PBEsol on HSE06 geometries predicts that a substitutional Al impurity at the Zr site in monoclinic ZrO$_2$ [P2$_1$/c] (charge +1, spin 1, about C1 symmetry, nucleus: Zr with 7 O at 2.03 to 2.28 Å, 2.28 Å from the atom with the most spin) (remark: a lower, rearranged state exists) has an e²qQ/h (⁹¹Zr) of -42.6 MHz and an atomic spin population (Voronoi partitioning) of -0.019 electrons.